First-principles data

Within DFT-r2SCAN, the (100) surface of CaMgGe [P4/nmm] (13.1 Å film) is found to have an ionization potential of 3.33 eV.
Within DFT-r2SCAN, the (100) surface of Y3PSb2 [I4/mmm] (4.2 Å film) is found to have an ionization potential of 4.25 eV.
BaAgSeF(1 0 0) surface [#129] (8.6 Å thick film) was studied in DFT-HSE06, where its ionization potential equals 4.22 eV.
Within DFT (LDA), the (11-20) surface of Cd2Hg2STe3 [R3m] (11.2 Å film) is found to have an ionization potential of 5.39 eV.
Cd$_{2}$Zn$_{3}$S$_{5}$(1 0 0) surface [#5] (17.6 Å thick film) was studied in PBEsol+D3(BJ), where its ionization potential equals 5.59 eV.
Within DFT-PBEsol, Rb$_{2}$MgCl$_{2}$I$_{2}$(1 0 0) surface [#139] (12.7 Å thick film) is found to have an ionization potential of 5.39 eV.
Within DFT-HSE06, double perovskite Sc$_{2}$MnNiO$_{6}$(0 1 0) surface (5.3 Å thick film) (remark: not the ground state) is found to have an ionization potential of 6.91 eV.
InAl$_{2}$As$_{3}$(1 0 0) surface [#31] (8.2 Å thick film) was studied in DFT-HSE06, where its ionization potential equals 5.70 eV.
A freestanding sheet of SnGeTe$_{2}$ [#26] (1-layer) was studied in MGGAC (remark: doubtful), where its ionization potential equals 4.37 eV.
Within HSEsol+SOC, a freestanding sheet of Bi$_{2}$Sb$_{2}$S$_{3}$Te$_{3}$ [#6] (1-layer) is found to have an ionization potential of 5.48 eV.
ScIn$_{2}$N$_{3}$(0 1 0) surface [#71] (7.0 Å thick film) was studied in DFT (LDA), where its ionization potential equals 4.51 eV.
The (110) surface of Mg2TaN3 [C2/c] (14.9 Å film) was studied in DFT-HSE06, where its ionization potential equals 4.85 eV.
Within HSE12s, K$_{2}$Ag$_{2}$GeS$_{4}$(0 0 1) surface [#70] (20.7 Å thick film) is found to have an ionization potential of 5.59 eV.
CdCo$_{2}$F$_{6}$(10-10) surface [#162] (13.4 Å thick film) was studied in HISS, where its ionization potential equals 8.13 eV.
Within rVV10, a freestanding sheet of TlOCl (thallium(III) oxychloride) [#59] (2L) is found to have an ionization potential of 7.65 eV.
Within HSE12, In$_{5}$As$_{2}$Sb$_{3}$(0 1 0) surface [#8] (4.5 Å thick film) is found to have an ionization potential of 5.41 eV.
Within HSE06+D3(BJ), a freestanding sheet of Au$_{2}$BrI [#101] (2L) (remark: doubtful) is found to have an ionization potential of 4.89 eV.
A (10-10)-oriented film of MgSc$_{2}$SnO$_{6}$ (thickness ≈ 9 Å, indices referred to the ordered cell) was studied in DFT-PBEsol, where its ionization potential equals 5.38 eV.
Within r2SCAN+D3(BJ), the (101) surface of Ta2NbO6 [P42/mnm] (8.6 Å film) is found to have an ionization potential of 4.96 eV.
Hg$_{2}$Zn$_{3}$Se$_{2}$Te$_{3}$(11-20) surface [#160] (4.3 Å thick film) was studied in DFT (LDA), where its ionization potential equals 5.55 eV.
Within MS0, Ba$_{2}$AgSbO$_{6}$(1 0 0) surface [#87] (5.6 Å thick film) is found to have an ionization potential of 5.44 eV.
SrInN(1 0 0) surface [#129] (7.7 Å thick film) was studied in DFT-HSE06 (remark: doubtful: this k-mesh is coarse for a metal), where its ionization potential equals 3.19 eV.
The (1 0 0) face of CdSeO$_{4}$ (cadmium selenate) [#31] (9.9 Å thick film) was studied in HSE06@PBE, where its ionization potential equals 9.23 eV.
RbAu$_{2}$PSe$_{4}$(0 1 0) surface [#23] (16.0 Å thick film) was studied in HISS, where its ionization potential equals 6.05 eV.
Within DFT-r2SCAN, the (110) surface of HfMoO4 [I41/amd] (5.3 Å film) is found to have an ionization potential of 4.34 eV.
Within HISS, GdO$_{2}$(0 1 0) surface [#12] (7.8 Å thick film) is found to have an ionization potential of 5.75 eV.
Within r2SCAN+D3(BJ), a freestanding sheet of ScBi$_{4}$SbTe$_{9}$ [#8] (2L) (remark: doubtful) is found to have an ionization potential of 5.53 eV.
Na$_{4}$TlI$_{5}$(0 1 0) surface [#71] (9.9 Å thick film) was studied in DFT-HSE06, where its ionization potential equals 6.12 eV.
CdZnSSe(1 0 0) surface [#31] (8.1 Å thick film) was studied in r2SCAN+D4, where its ionization potential equals 6.22 eV.
FrGaS$_{2}$(0 0 1) surface [#15] (8.2 Å thick film) was studied in TASK, where its ionization potential equals 5.41 eV.
The (0 0 1) face of Ba$_{2}$GeO$_{4}$ (dibarium germanate) [#139] (12.9 Å thick film) was studied in DFT (LDA), where its ionization potential equals 3.33 eV.
The (0 0 1) face of AlNbO$_{4}$ (aluminum orthoniobate) [#13] (12.2 Å thick film) was studied in HSE03, where its ionization potential equals 7.61 eV.